| formula | theory | result |
|---|---|---|
| R-3m Ba2NF(10-14)/Pa-3 PtP2(100) junction | r2SCAN+rVV10 | ideal work of separation 1.81 J/m^2; shortest nearest-neighbour distance across the interface 1.67 angstrom; interfacial dipole energy -4.22 eV |
| interface of MgSTe (Te fraction 0.875) with CdS0.1875Se0.125Te0.6875 on a (001) CdTe substrate | HSE06 with spin–orbit coupling | conduction band offset of CdS0.1875Se0.125Te0.6875 with respect to MgS0.125Te0.875 -1.180 eV; valence band offset of MgS0.125Te0.875 with respect to CdS0.1875Se0.125Te0.6875 -0.421 eV; calculated E_g(MgS0.125Te0.875) 2.693 eV; calculated E_g(CdS0.1875Se0.125Te0.6875) 1.092 eV |
| I-42m Ag2BaGeS4(110) on Fm-3m Ar(110) | r2SCAN+rVV10 | ideal work of separation 0.16 J/m^2; shortest nearest-neighbour distance across the interface 3.22 angstrom; interfacial dipole energy 0.46 eV |
| Mo deposited on 6H-SiC(000-1) | r2SCAN | interface energy per unit area 1.78 J/m^2 |